Simulation summary

We ran DFT-HSE06 on a nitrogen dopant on an oxygen site (N_{O}) in weberite Ca₂Sb₂O₇ (site 4e at 0 0.25 0.85) and found that its (3+/2+) CTL above the VBM is 0.35 eV, its (3+/2+) CTL below the CBM is 3.43 eV, its (0/1-) CTL above the VBM is 1.73 eV and its (0/1-) CTL below the CBM is 2.05 eV. We ran DFT-r2SCAN on a hydrogen–vacancy defect pair (Hᵢ–Vac_{Ga}) in zinc-blende GaP (#216) and found that its (0/1-) CTL above the VBM is 0.31 eV and its (1-/2-) CTL above the VBM is 0.58 eV.